Calculations on an O atom (bonded to 1 In and 2 Ga; 3.43 Å from the defect) at an O vacancy holding one H (charge -1; as H on metal; the missing O was bonded to 1 In, 1 Ga and 2 Zn; nearest metals Zn at 1.9 Å, Zn at 2.0 Å, Ga at 2.2 Å, In at 2.2 Å and Ga at 3.4 Å) in a-InGaZnO (In:Ga:Zn = 1:4:1) with DFT-r2SCAN (remark: such values missed their lab check; a learned potential made the glass; metals trap two of the electrons, and in HSE06 such forms are almost never as stable as charge +1; includes a lasting rearrangement of the glass) yield an oxygen-17 quadrupolar coupling C_Q of 5.07 MHz and an EFG asymmetry parameter η of 0.32.
With HSE06 on r²SCAN geometries, we obtain for an O atom (bonded to 4 Zn; 3.21 Å from the defect) at interstitial H (charge +1; as a hydroxyl; nearest metals Zn at 2.4 Å, Zn at 2.5 Å, Zn at 2.5 Å, Zn at 2.6 Å and Zn at 2.6 Å) in a-In-Zn-O (cation ratio In:Zn = 1:5) (remark: such values missed their lab check; a learned potential made the glass; includes a lasting rearrangement of the glass; the sign means little, as η is near 1) an oxygen-17 quadrupolar coupling C_Q of 2.54 MHz.
With DFT-r2SCAN, we obtain for ruthenium at the Σ19 (331)[11̄0] symmetric tilt grain boundary in face-centered cubic copper (solute swapped for a Cu atom 3.3 Å from the plane of the boundary, one per 1.11 nm² of boundary area) (remark: this method missed its lab check) an impurity segregation energy with respect to the substitutional position in bulk Cu (negative = attractive) of 0.04 eV.
Calculations on a Ga atom (bonded to 4 O; 3.85 Å from the defect) at interstitial H (charge -1; as a hydroxyl; nearest metals Zn at 2.5 Å, Zn at 2.6 Å, Zn at 3.0 Å, Ga at 3.0 Å and Zn at 3.2 Å) in a-Ga-Zn-O (cation ratio Ga:Zn = 1:1) with HSE06 on r²SCAN geometries (remark: such values missed their lab check; a learned potential made the glass; metals trap two of the electrons) yield a ⁷¹Ga quadrupole coupling constant (C_Q) of 6.7 MHz.
Calculations on gaseous Ti(OiPr)4 (name: tetraisopropoxotitanium (TTIP)) with G0W0@ωB97X-D3(BJ)//ωB97X-D3(BJ) (remark: not checked against measurements) yield a BE of occupied level 19 (levels counted from the highest, degeneracies grouped) of 24.2 eV and a BE of occupied level 20 (levels counted from the highest, degeneracies grouped) of 29.7 eV.
With optB86b-vdW on r²SCAN geometries, we obtain for Rh impurity in zirconium disilicide (ZrSi₂) (Cmcm, no. 63) (chemical-potential range limited by precipitation of the pure elements or by vacancies forming spontaneously, without other compounds as competing phases) (remark: the same calculation in r2SCAN missed its lab check) an activation energy for Si-vacancy-mediated diffusion at equilibrium under Zr-rich conditions, referenced to the most stable site of 1.63 eV and an activation energy for Si-vacancy-mediated diffusion at equilibrium under Si-rich conditions, referenced to the most stable site of 3.34 eV.
Calculations on a boron–nitrogen defect pair (B_Mg–N_O) in B1 magnesia (charge +1, spin 1/2, about Cs symmetry, nucleus: Mg with 5 O at 1.99 to 2.18 Å, 1 N at 2.23 Å and 1 B at 2.46 Å, 2.23 Å from the atom with the most spin, mean of 2 alike) with r²SCAN on HSE06 geometries (remark: this charge is never the stable one; the isotropic part lacks core polarization) yield an isotropic part of the ²⁵Mg hyperfine tensor of 1.05 MHz and an axial component b of the ²⁵Mg hyperfine tensor (A∥ = A_iso + 2b) of -0.73 MHz.
Calculations on Cu-doped ZnTe (F-43m, 5.6×10²⁰ cm⁻³, 3.12% of Zn sites substituted) (regular array of uncharged dopant atoms, r2SCAN+rVV10-optimized cell of the undoped host, spin-orbit effects omitted) with LAK on r²SCAN geometries (remark: the same calculation in HSE06 missed its lab check) yield a calculated energy gap change due to doping, between the band edges of host character of -0.115 eV.
With PBE0-D3(BJ)//ωB97X-D3(BJ), we obtain for the gas-phase dissociative ionization e⁻ + Zr(GeH3)(NMe2)3 → Zr(NMe2)3⁺ + GeH3 + 2 e⁻ (remark: not checked against measurements) a 0 K thermochemical threshold energy of 8.02 eV.
Calculations on the ligand-exchange reaction Al(C₂H₅)₂(CH₃) + Al(CH₃)₃ → Al(C₂H₅)(CH₃)₂ + Al(C₂H₅)(CH₃)₂ in the gas phase with collision theory for hard spheres 5 Å across (remark: not checked against measurements; no saddle was found, and the real rate may be far lower) yield an upper-bound log₁₀[k∞(100 °C)/(cm³ molec⁻¹ s⁻¹)] of -9.6, an upper-bound log₁₀[k∞(200 °C)/(cm³ molec⁻¹ s⁻¹)] of -9.5, an upper-bound log₁₀[k∞(300 °C)/(cm³ molec⁻¹ s⁻¹)] of -9.5 and an upper-bound log₁₀[k∞(400 °C)/(cm³ molec⁻¹ s⁻¹)] of -9.5.
With DFT-r2SCAN, we obtain for niobium metal (Nb) (Im3̄m, no. 229) (shear plane (110), shear direction [11̄0], remaining stresses zero) (remark: past the first instability in r2SCAN) an E_strain at shear strain γ = 7% of 14.2 meV/atom, an E_strain at shear strain γ = 10.5% of 30.6 meV/atom, an E_strain at shear strain γ = 14% of 54.8 meV/atom, an E_strain at shear strain γ = 17.5% of 86.6 meV/atom, an E_strain at shear strain γ = 19.2% of 104.2 meV/atom and an E_strain at shear strain γ = 21% of 122.7 meV/atom.
With ωB97M-V with measured sublimation enthalpies and rev-vdW-DF2's formation energy of the solid, we obtain for the reaction 5 Mo(C6H6)2(g) + 3 SiHCl3(g) + 3 H2(g) → Mo5Si3(s) + 10 C6H6(g) + 9 HCl(g) (remark: this method missed its lab check) a ΔH_298K for the reaction of -7.00 eV.
Calculations on oxygen adatom on CH₂CHCHCH₂-precovered molybdenum (110) (1.8 × 10¹⁴ CH₂CHCHCH₂ per cm²) (1.12 nm² of surface per periodic cell) with optB88-vdW//rev-vdW-DF2 (remark: the same calculation in rev-vdW-DF2 missed its lab check on clean surfaces; the layer has a lower arrangement that the search missed) yield a formation energy relative to H₂O(g) and H₂(g) of -2.00 eV and a change in E_ads with respect to the pristine surface (positive = less strongly bound) of -0.08 eV.
With DFT-r2SCAN, we obtain for an O atom (bonded to 1 In, 1 Ga and 2 Zn; 3.26 Å from the defect) at interstitial H (charge -1; as a hydroxyl; nearest metals Zn at 2.6 Å, Zn at 2.6 Å, Zn at 2.6 Å, Ga at 2.6 Å and Zn at 2.8 Å) in a-InGaZnO (In:Ga:Zn = 1:3:6) (remark: such values missed their lab check; a learned potential made the glass; it may ionize in a larger cell; metals trap two of the electrons, and in HSE06 such forms are almost never as stable as charge +1; includes a lasting rearrangement of the glass) an oxygen-17 quadrupolar coupling C_Q of 2.87 MHz and an EFG asymmetry parameter η of 0.47.
With PBEsol ΔSCF on r²SCAN+rVV10 geometries, we obtain for a surface Cl atom (bonded to Zn of the adsorbate; 0.8 Å below the adsorbate-free surface's top heavy atom) beside reacted ZnEt2 (split into C2H5ClZn (with Cl from the slab, on Cl) and C2H5 (on Ge)) on chlorine-passivated Si₀.₅Ge₀.₅(100)-2×1 surface (one Cl on each dimer atom) (0.82 nm⁻² coverage) (remark: its lab check passed, but had no case like this; one random arrangement of the alloy; other products may be lower) a binding energy Eb of the chlorine 2p3/2 level with respect to the vacuum level of the surface without adsorbates (calibrated to one measured line) of 203.97 eV.
With LAK on r²SCAN geometries, we obtain for an O atom (bonded to 2 In and 1 Ga; 3.03 Å from the defect) at an O vacancy holding two H (charge 0; as two H on metals; the missing O was bonded to 2 In and 1 Ga; nearest metals Ga at 1.9 Å, Ga at 2.7 Å, In at 2.9 Å, Ga at 3.2 Å and In at 3.3 Å) in amorphous In-Ga oxide (In:Ga = 1:2) (remark: such values missed their lab check; a learned potential made the glass) an oxygen-17 quadrupolar coupling C_Q of 5.62 MHz.